According to GGA-PBEsol, CSi$_{2}$N$_{4}$ (P2$_{1}$/m) (uniaxial strain ε = +1% along [010]) has an a-axis length of 7.188 Å, a b lattice parameter of 2.784 Å, a cell length c of 7.272 Å, a crystallographic density D$_{x}$ of 3.250 g/cm^3, a mean nearest-neighbour distance of 1.580 Å and a shortest Si nearest-neighbour distance of 1.712 Å.
According to GGA-PBE, NbW4C5 (P-6m2) has a volume per atom of 11 Å3/atom.
According to GW (G0W0@PBE), thallium arsenic selenide (R3m) has a theoretical bandgap energy of 1.2 eV. As measured, it has a band gap of 1.3 eV.
At the HSEsol level, Mg$_{2}$CrSO$_{8}$ (Amm2) shows a theoretical bandgap energy of 3.8 eV.
At the r²SCAN level, AlIn3AsSb3 (R3m) shows a volume per atom of 32 Å3/atom.
According to r²SCAN, K$_{9}$TiFe$_{2}$F$_{18}$ (P-3m1) has a maximum spin magnetic moment on a single atom of 4.030 Bohr magnetons.
At the PET-OMat-S (machine-learned potential) level, Cd$_{3}$S$_{2}$Se (P3m1) shows an incompressibility of 50 GPa.
At the r2SCAN+D4 level, SrBeO2 (Cmcm) (remark: doubtful: it includes the strain energy of another functional's geometry) shows an E$_{f}$ of -3.0 eV atom⁻¹.
At the rigid-ion Morse (force field) level, ordered Mg$_{0.5}$Zn$_{0.5}$O (P3m1) shows a G$_{VRH}$ of 34.36 GPa, a Young's modulus E in the Hill approximation of 94.92 GPa and a ΔE (vs. I-42d phase) of -20.36 meV/atom.
At the PBE+D3(BJ) level, WSeTe (P63mc) (-1.5% biaxial strain in the (0001) plane) shows a lattice strain perpendicular to the (0001) planes of 0.625 %.
According to PET-OMat-S (machine-learned potential), CoFeN2 (P-4m2) (+2.4% biaxial strain in the (001) plane) has a lowest zone-center optical phonon frequency (negative if imaginary) of 128.7 1/cm.
At the GGA-PBEsol level, MgCdZnO3 (P1) (P1 order with 69% unlike pairs) shows an E$_{f}$ of -1.7 eV atom⁻¹.
According to optB88-vdW, AuAgSn$_{8}$ (C222) has a theoretical bandgap energy of 0.0 eV.
At the GGA-PBE level, MgAl (R-3m) (remark: without LO-TO splitting) shows a highest Γ-point phonon frequency of 288 1/cm.
According to PET-MAD-S 1.6 (machine-learned potential), SrHfRu$_{4}$Si$_{4}$ (C2/m) has a volume per atom of 16 Å3/atom.
According to GGA-PBEsol, Ti3Pb (P63/mmc) (+2.4% biaxial strain in the (0001) plane) has a D(E) averaged from about 0.2 eV below to about 0.2 eV above E$_{F}$ of 1.226 states/eV per atom, a strain energy E$_{s}$ of 11.78 meV/atom and an avg. in-plane stress (+ = tension) of 4.397 GPa.
According to PW91, Cu6Ir3Pt (P-6m2) (at 8 GPa) has a D(E) averaged from about 0.2 eV below to about 0.2 eV above E$_{F}$ of 0.899 states/eV per atom.
According to MACE-MPA-0 (machine-learned potential), Fe$_{3}$MnPt$_{3}$Ni (P2/m) has a G$_{VRH}$ of 82.57 GPa, a Young's modulus E in the Hill approximation of 217.9 GPa, a Hill-averaged Poisson ratio of 0.320, a polycrystalline longitudinal sound velocity of 4.869 km/s, a transverse wave speed c$_{T}$ in a polycrystalline solid of 2.507 km/s and a Θ$_{D}$ (elastic) of 349.4 K.
At the r²SCAN level, Na$_{4}$ZnPAs (R3m) shows a crystallographic density D$_{x}$ of 2.442 g/cm^3, a mean nearest-neighbour distance of 2.633 Å, an a-axis length of 5.006 Å, a cell length c of 24.74 Å and an avg. 1NN shell distance (Na site) of 3.212 Å.
According to SevenNet-0 (machine-learned potential), MnIrAl$_{2}$ (P4/mmm) has a volume per atom of 13 Å3/atom.
According to GGA-PBEsol, Ta$_{2}$MoGa (Fm-3m) (same cell size and shape as Ta$_{2}$MoHg) has an electronic DOS g(E$_{F}$) of 1.530 states/eV per atom.
According to RPBE, Cr$_{3}$MoO$_{12}$ (I4mm) (remark: doubtful: it relaxed to a cell whose proportions differ from the given one's by over 8%) has an E$_{f}$ of -1.5 eV atom⁻¹.
According to r²SCAN, stannous fluoride (P4$_{1}$2$_{1}$2) (+2% (110) biaxial strain) has a mean high-frequency relative permittivity of 2.983 and an orientationally averaged refractive index in the long-wavelength limit of 1.727.
At the r2SCAN+SOC level, ScGaTe$_{3}$ (P3m1) shows a theoretical bandgap energy of 0.0 eV.